Computed values

amorphous mixed oxide of indium, gallium and zinc in the atomic proportions 3:2:1, O atom (bonded to 1 In, 1 Ga and 2 Zn; 2.87 Å from the defect) at an O vacancy (charge 0; the missing O was bonded to 1 In, 1 Ga and 2 Zn; nearest metals Ga at 1.7 Å, Zn at 2.0 Å, In at 2.4 Å, Zn at 2.5 Å and Ga at 3.2 Å) by r2SCAN (remark: not checked against measurements; a learned potential made the glass; with the core hole its sign may differ) => O 1s binding energy shift without final-state effects, relative to the O average in the defect-free film -0.38 eV, O 1s binding energy shift without final-state effects, relative to the same atom in the absence of the defect 0.19 eV